crystal & system & method & remark & result \\
\hline
aqueous Zr-O scission with H3PO4 as the etching species (Zr(OH)3-OZr(OH)3 cluster for ZrO2) & 6 further explicit waters, etchant at 1 mol/L, a path on which the metal first binds the new group & LC-ωPBE-D3(BJ)/SMD//B3LYP-D4 & this method missed its lab check; the change with temperature is unreliable; the metal has fewer neighbors than in many solids, so may react far more easily than its film; the metal may hold too few waters; ωB97M-V's barriers on metals are below measured ones; forms with a further bridge, which can be much lower, were left out & log10 of the Eyring rate per bond in s⁻¹ (80 °C, 1 mol/L of etchant) 4.6; log10 of the Eyring rate per bond in s⁻¹ (160 °C, 1 mol/L of etchant) 6.3 \\
rupture of the Si–O linkage of Si(OSiH3)(OH)2-OH (a molecular model of SiO2) in water on attack by HO2⁻ (whose O–O linkage stays intact) & 3 further explicit waters, etchant at 1 mol/L, associative path & r²SCAN-D4/SMD//B3LYP-D4 & this method missed its lab check; the change with temperature is unreliable & log10 of the Eyring rate per bond in s⁻¹ (80 °C, 1 mol/L of etchant) 2.7 \\
aqueous Si-O scission with H3PO4 as the etching species (SiF3-OSi(OH)3 cluster for SiO2) & no further explicit waters, etchant at 1 mol/L, associative path & r²SCAN-D4/SMD//B3LYP-D4 & this method missed its lab check; the change with temperature is unreliable & log10 of the Eyring rate per bond in s⁻¹ (80 °C, 1 mol/L of etchant) 3.2; log10 of the Eyring rate per bond in s⁻¹ (160 °C, 1 mol/L of etchant) 3.2 \\
HF2⁻-induced splitting of Sn(OH)-OSnOH (SnO model cluster) at its Sn–O bond under aqueous conditions & 3 further explicit waters, etchant at 1 mol/L, a path on which the metal first binds the new group & LC-ωPBE-D3(BJ)/SMD//B3LYP-D4 & this method missed its lab check; the change with temperature is unreliable; rough, as its top isn't a saddle; the metal has fewer neighbors than in many solids, so may react far more easily than its film; the metal may hold too few waters; ωB97M-V's barriers on metals are below measured ones; forms with a further bridge, which can be much lower, were left out & log10 of the Eyring rate per bond in s⁻¹ (80 °C, 1 mol/L of etchant) 9.7 \\
Si nitride Si-N bond cleavage by H2PO4⁻ (Si(NH2)(OH)2-NH2 cluster, aqueous phase) & 3 further explicit waters, etchant at 1 mol/L, associative path & PBE0-D3(BJ)/SMD//B3LYP-D4 & this method missed its lab check; the change with temperature is unreliable; ωB97M-V's Si-N barriers are far below those from measured etch rates & log10 of the Eyring rate per bond in s⁻¹ (80 °C, 1 mol/L of etchant) 7.7; log10 of the Eyring rate per bond in s⁻¹ (160 °C, 1 mol/L of etchant) 6.9 \\
Si–Ge oxidation reaction between ClO⁻ and the SiH3–GeH3 molecular cluster model of SiGe in aqueous solution & 3 further explicit waters, etchant at 1 mol/L, one-step oxidation & r²SCAN-D4/SMD//B3LYP-D4 & this method missed its lab check; the change with temperature is unreliable; only the oxidant's O transfer was searched, and its Cl transfer may be much faster; ωB97M-V's barriers for Ge and SiGe are far above those from measured etch rates & log10 of the Eyring rate per bond in s⁻¹ (80 °C, 1 mol/L of etchant) 6.7 \\
cleavage of the Si–Si bond in the Si cluster model SiF3-SiH(SiH3)2 by aqueous OH⁻ & 3 further explicit waters, etchant at 1 mol/L, associative path & PBE0-D3(BJ)/SMD//B3LYP-D4 & this method missed its lab check; the change with temperature is unreliable & log10 of the Eyring rate per bond in s⁻¹ (80 °C, 1 mol/L of etchant) 5.2 \\
the aqueous cleavage of the Sn-O bond of Sn(OH)F2-OSn(OH)3 (a cluster model of SnO2) by HF with H3O⁺ & 3 further explicit waters, etchant at 1 mol/L, its parts already together, a path on which the metal first binds the new group & LC-ωPBE-D3(BJ)/SMD//B3LYP-D4 & this method missed its lab check; the change with temperature is unreliable; the metal has fewer neighbors than in many solids, so may react far more easily than its film; the metal may hold too few waters; ωB97M-V's barriers on metals are below measured ones; forms with a further bridge, which can be much lower, were left out & log10 of the Eyring rate per bond in s⁻¹ (80 °C, 1 mol/L of preassociated etchant) 1.6 \\
aqueous cleavage of the Si-N bond of Si(OPO(OH)2)(OH)2-NHSiH3 (a cluster model of nitride in phosphoric acid) by HF with HCl & 3 further explicit waters, etchant at 1 mol/L, its parts already together, associative path & ωB97M-V/C-PCM//B3LYP-D4 & this method missed its lab check; the change with temperature is unreliable; ωB97M-V's Si-N barriers are far below those from measured etch rates & log10 of the Eyring rate per bond in s⁻¹ (80 °C, 1 mol/L of preassociated etchant) 10.0 \\
SiH3-SiH3 as a silicon cluster model, Si-Si bond oxidized by HO2⁻(aq) & 1 further explicit water, etchant at 1 mol/L, multistep oxidation & ωB97M-V/C-PCM//B3LYP-D4 & this method missed its lab check; the change with temperature is unreliable; with so few waters the barrier may be far off & log10 of the Eyring rate per bond in s⁻¹ (80 °C, 1 mol/L of etchant) 8.7 \\
F⁻ attack with NH4⁺ on the Ge-Ge bond of Ge(GeH3)2(OH)-GeH3 in aqueous solution (germanium cluster model) & 3 further explicit waters, etchant at 1 mol/L, its parts already together, direct path with no adduct & ωB97M-V/C-PCM//B3LYP-D4 & this method missed its lab check; the change with temperature is unreliable; ωB97M-V's barriers for Ge and SiGe are far above those from measured etch rates & log10 of the Eyring rate per bond in s⁻¹ (80 °C, 1 mol/L of preassociated etchant) -7.9 \\
aqueous Mo-O scission with NH3 as the etching species (MoO2(OH)-OMoO2OH cluster for MoO3) & 3 further explicit waters, etchant at 1 mol/L, a path on which the metal first binds the new group & PBE0-D3(BJ)/SMD//B3LYP-D4 & this method missed its lab check; the change with temperature is unreliable; B3LYP-D4 and ωB97M-V disagree, so the saddle may be misplaced; the metal has fewer neighbors than in many solids, so may react far more easily than its film; the metal may hold too few waters; ωB97M-V's barriers on metals are below measured ones; forms with a further bridge, which can be much lower, were left out & log10 of the Eyring rate per bond in s⁻¹ (80 °C, 1 mol/L of etchant) -0.4 \\
the aqueous cleavage of the Si-O bond of SiH(GeH3)2-OH (a cluster model of SiGe) by water & 3 further explicit waters, in pure water, associative path & ωB97M-V/C-PCM//B3LYP-D4 & this method missed its lab check; the change with temperature is unreliable & log10 of the Eyring rate per bond in s⁻¹ (80 °C, in pure water) -2.9; log10 of the Eyring rate per bond in s⁻¹ (160 °C, in pure water) -1.6 \\
the aqueous cleavage of the In-As bond of In(OH)2(H2O)-AsH2 (a cluster model of InAs) by OH⁻ & 3 further explicit waters, etchant at 1 mol/L, hydrolysis & r²SCAN-D4/SMD//B3LYP-D4 & this method missed its lab check; the metal has fewer neighbors than in many solids, so may react far more easily than its film; the metal may hold too few waters; ωB97M-V's barriers on metals are below measured ones & log10 of the Eyring rate per bond in s⁻¹ (25 °C, 1 mol/L of etchant) -4.6 \\
the aqueous cleavage of the Si-Si bond of SiF3-SiH3 (a cluster model of silicon) by HF with H3O⁺ & 3 further explicit waters, etchant at 1 mol/L, its parts already together, associative path & DLPNO-CCSD(T)/CBS//B3LYP-D4 plus ωB97M-V/SMD solvation & this method missed its lab check; the change with temperature is unreliable & log10 of the Eyring rate per bond in s⁻¹ (80 °C, 1 mol/L of preassociated etchant) -9.9 \\
aqueous cleavage of the Si-O bond of SiH(SiH3)2-OH (a cluster model of silicon) by F⁻ & 3 further explicit waters, etchant at 1 mol/L, associative path & LC-ωPBE-D3(BJ)/SMD//B3LYP-D4 & this method missed its lab check; the change with temperature is unreliable; rough, as its top isn't a saddle & log10 of the Eyring rate per bond in s⁻¹ (80 °C, 1 mol/L of etchant) -2.7 \\
oxidative attack of H2O2 together with HCl on the Si–Si bond of the silicon model cluster SiH(SiH3)2-SiH3 in water & 3 further explicit waters, etchant at 1 mol/L, its parts already together, one-step oxidation & LC-ωPBE-D3(BJ)/SMD//B3LYP-D4 & this method missed its lab check; the change with temperature is unreliable & log10 of the Eyring rate per bond in s⁻¹ (80 °C, 1 mol/L of preassociated etchant) -12.7 \\
breaking of Si-C in SiH-CH2 at a Si4(CH2)6 cage corner, with H on all other corners, by OH⁻ in water, as a cluster model of SiC & 3 further explicit waters, etchant at 1 mol/L, direct path with no adduct & ωB97M-V/C-PCM//B3LYP-D4 & this method missed its lab check; the change with temperature is unreliable & log10 of the Eyring rate per bond in s⁻¹ (80 °C, 1 mol/L of etchant) -8.4 \\
aqueous W-O scission with NH3 as the etching species (WO2(OH)-OWO2OH cluster for WO3) & 3 further explicit waters, etchant at 1 mol/L, a path on which the metal first binds the new group & PBE0-D3(BJ)/SMD//B3LYP-D4 & this method missed its lab check; the change with temperature is unreliable; the metal has fewer neighbors than in many solids, so may react far more easily than its film; the metal may hold too few waters; ωB97M-V's barriers on metals are below measured ones; forms with a further bridge, which can be much lower, were left out & log10 of the Eyring rate per bond in s⁻¹ (80 °C, 1 mol/L of etchant) 3.3 \\
aqueous Si-N acid hydrolysis of SiF3-NHSiH3 (SiN cluster model) with H3O⁺ & 2 further explicit waters, etchant at 1 mol/L, associative path & PBE0-D3(BJ)/SMD//B3LYP-D4 & this method missed its lab check; the change with temperature is unreliable; ωB97M-V's Si-N barriers are far below those from measured etch rates & log10 of the Eyring rate per bond in s⁻¹ (80 °C, 1 mol/L of etchant) 3.7; log10 of the Eyring rate per bond in s⁻¹ (160 °C, 1 mol/L of etchant) 4.0 \\
cleavage of the Hf-O bond in Hf(OH)3-OSi(OH)3 (a model cluster for Hf silicate) by aqueous H3PO4 & 3 further explicit waters, etchant at 1 mol/L, a path on which the metal first binds the new group & r²SCAN-D4/SMD//B3LYP-D4 & this method missed its lab check; the change with temperature is unreliable; the metal has fewer neighbors than in many solids, so may react far more easily than its film; the metal may hold too few waters; ωB97M-V's barriers on metals are below measured ones; forms with a further bridge, which can be much lower, were left out & log10 of the Eyring rate per bond in s⁻¹ (80 °C, 1 mol/L of etchant) 5.1 \\
wet-chemical oxidation of the Ge-Ge bond in the germanium model cluster GeH(OH)2-GeH3 by aqueous H2O2 containing NH3 & 3 further explicit waters, etchant at 1 mol/L, its parts already together, multistep oxidation & r²SCAN-D4/SMD//B3LYP-D4 & this method missed its lab check; the change with temperature is unreliable; ωB97M-V's barriers for Ge and SiGe are far above those from measured etch rates & log10 of the Eyring rate per bond in s⁻¹ (80 °C, 1 mol/L of preassociated etchant) 2.9 \\
OH⁻-induced splitting of Si(OH)F2-OSiH3 (SiO2 model cluster) at its Si–O bond under aqueous conditions & 1 further explicit water, etchant at 1 mol/L, associative path & r²SCAN-D4/SMD//B3LYP-D4 & this method missed its lab check; the change with temperature is unreliable; with so few waters the barrier may be far off & log10 of the Eyring rate per bond in s⁻¹ (80 °C, 1 mol/L of etchant) 4.7 \\
H2PO4⁻-induced splitting of Ti(OH)3-OTi(OH)3 (TiO2 model cluster) at its Ti–O bond under aqueous conditions & 3 further explicit waters, etchant at 1 mol/L, a path on which the metal first binds the new group & r²SCAN-D4/SMD//B3LYP-D4 & this method missed its lab check; the change with temperature is unreliable; the metal has fewer neighbors than in many solids, so may react far more easily than its film; the metal may hold too few waters; ωB97M-V's barriers on metals are below measured ones; forms with a further bridge, which can be much lower, were left out & log10 of the Eyring rate per bond in s⁻¹ (80 °C, 1 mol/L of etchant) 4.3; log10 of the Eyring rate per bond in s⁻¹ (160 °C, 1 mol/L of etchant) 5.9 \\